Calculated properties

## InGaTe2 (indium gallium telluride) (I4/mcm, #140)
PBEsol results
E − E(I222): -45.89 meV atom⁻¹